DFT results

DFT-PBEsol gives the (110) face of cubic lanthanum(III) hydride (9.7 Å film) a slab thickness d between the centres of the outermost atoms of 8.084 Å and a smallest interatomic separation of 2.168 Å.
DFT-PBEsol predicts that the (001) face of pyrite-type HAlO$_{2}$ (9.5 Å film) has a slab thickness d between the centres of the outermost atoms of 8.567 Å and a smallest interatomic separation of 1.009 Å.
DFT-PBEsol predicts that the (110) surface of fluorite-type LaH2 (Fm-3m) (4.0 Å film) has a slab thickness d between the centres of the outermost atoms of 1.970 Å and a smallest interatomic separation of 2.289 Å.
DFT-PBE gives the (11-20) face of ordered Hf$_{0.5}$Ti$_{0.5}$H$_{2}$ (R-3m) (4.9 Å film) a slab thickness d between the centres of the outermost atoms of 3.491 Å and a smallest interatomic separation of 1.811 Å.
DFT-PBE predicts that the (111) surface of Sr2CoH6 (Fm-3m) (8.6 Å film) has a slab thickness d between the centres of the outermost atoms of 6.293 Å and a smallest interatomic separation of 1.612 Å.
DFT-PBEsol predicts that the (110) surface of LiH (Fm-3m) (18.3 Å film) has a slab thickness d between the centres of the outermost atoms of 16.95 Å.
DFT-r2SCAN gives the (11-20) face of caesium hexafluoroantimonate (CsSbF$_{6}$) (R-3) (3.8 Å film) (remark: doubtful) a slab thickness d between the centres of the outermost atoms of 2.936 Å.
DFT-PBEsol gives the (110) surface of Cs2PtH6 (Fm-3m) (9.4 Å film) a slab thickness d between the centres of the outermost atoms of 8.444 Å and a smallest interatomic separation of 1.628 Å.
DFT-r2SCAN predicts that the (010) face of monoclinic caustic soda (6.8 Å film) has a slab thickness d between the centres of the outermost atoms of 5.841 Å and a smallest interatomic separation of 0.965 Å.
DFT-PBE predicts that the (110) face of rock-salt sodium hydride (8.5 Å film) has a slab thickness d between the centres of the outermost atoms of 6.680 Å and a smallest interatomic separation of 2.300 Å.
DFT-PBE predicts that the (11-20) surface of RbLi2H3 (P-3m1) (10.0 Å film) (remark: doubtful: the cells may differ in a second way, such as a distortion that only some of them made, so their differences needn't come from the stated change) has a slab thickness d between the centres of the outermost atoms of 13.14 Å and a smallest interatomic separation of 1.766 Å.
DFT-r2SCAN gives the (100) face of alpha-potassium hydrogen fluoride (I4/mcm) (8.2 Å film) a slab thickness d between the centres of the outermost atoms of 7.057 Å and a smallest interatomic separation of 1.068 Å.
DFT-PBEsol gives the (10-10) face of wurtzite copper(I) hydride (4.9 Å film) a slab thickness d between the centres of the outermost atoms of 3.840 Å and a smallest interatomic separation of 1.659 Å.
DFT-PBEsol gives the (110) face of alpha-ytterbium(II) hydride (7.4 Å film) a slab thickness d between the centres of the outermost atoms of 7.375 Å and a smallest interatomic separation of 2.113 Å.
DFT-PBEsol predicts that the (100) surface of In2GaNSb2 (I-4m2) (6.1 Å film) (remark: doubtful: the cell's symmetry or starting geometry may have kept it from a lower structure) has a slab thickness d between the centres of the outermost atoms of 5.101 Å.
DFT-PBEsol predicts that the (11-20) face of ZrSiC$_{2}$ (P6$_{3}$mc) (6.6 Å film) has a slab thickness d between the centres of the outermost atoms of 5.209 Å.
DFT-PBE gives the (010) surface of LiAg3Pd2H4 (Amm2) (6.9 Å film) a slab thickness d between the centres of the outermost atoms of 5.284 Å and a smallest interatomic separation of 1.694 Å.
DFT-PBE gives the (001) surface of rutile MoO2 (P42/mnm) (4.8 Å film) a slab thickness d between the centres of the outermost atoms of 2.774 Å.